DFT results

Calculations on a (11-20)-oriented surface of Co₂PdNi in R-3m (6.4 Å film) with DFT-PBEsol yield a net magnetic moment of 1.13 μB per atom.